Simulation summary

With PBEsol, we obtain for In3AlP4 (space group No. 121) a Debye temperature (elastic) of 330.4 K.

Calculations on TiRhAg2 (space group No. 139) (under 1.5 GPa pressure) with r2SCAN yield an electronic DOS in a window of about ±0.2 eV centered on the Fermi energy of 0.414 states/eV per atom and a Fermi velocity averaged over the Fermi surface of 4.083 10⁵ m/s.

Calculations on Ba2HfTaO6 (space group P4/mmm) with r²SCAN+D3(BJ) yield an enthalpy of formation of -3.4 eV/atom.

Calculations on Zr2AuAg (space group No. 99) with r2SCAN yield an electronic DOS in a window of about ±0.2 eV centered on the Fermi energy of 0.521 states/eV per atom, a Fermi velocity averaged over the Fermi surface of 4.941 10⁵ m/s, a direction-averaged Drude plasma frequency of 4.348 eV, a Drude plasma frequency for light polarized in the basal plane of 4.499 eV, an intraband plasma frequency ω_p (E ∥ c) of 4.030 eV and a directionally averaged resistivity–mean free path product of 14.00 10⁻¹⁶ Ω m².